Calculated properties

MnSb₂Te₄ (space group No. 166) by r2SCAN+rVV10 -> V/N 30.5 A^3/atom